DFT results

## amorphous Hf0.5Y0.33Zr0.17O1.29N0.36
r2SCAN results
remark: a learned potential made the glass
static dielectric constant: 22.8